First-principles data

[SCAN0] In8Te3Se3S2 in Pm, Ga substituting for In (site 7 of 8), 1/16 substitution: computed largest gap near EF = 1.767 eV, computed energy separation between the highest filled and lowest empty states = 1.767 eV
[PET-MAD-S 1.6 (machine-learned potential)] indium gallium aluminum nitride InGa3Al2N6 in P31m: isotropic shear modulus μ (Hill approximation) = 106.3 GPa, E_Hill = 267.9 GPa, C11 = 342.5 GPa, C12 = 124.3 GPa, C13 = 96.50 GPa, C33 = 355.1 GPa
[GGA-PBEsol] yttrium scandium indium nitride Y3Sc4InN8 in R3m, neutral N vacancy (site 4 of 8), 48-site supercell: computed largest gap near EF = 0.451 eV, computed energy separation between the highest filled and lowest empty states = 0.000 eV
[HSE] CaLaPd5P2 in P4/mmm, Ba substituting for Ca, 1 in 4: substitutional energy = 1.21 eV